First-principles data

[PBE+D3(BJ)] Cs3BrI2 (Cmmm), (100) slab, 12.6 Å thick film: ionization potential = 4.78 eV
[PBE+D3(BJ)] Al2MgH8 (P-3m1), ultrathin sheet, 1L nanosheet: ionization potential = 7.82 eV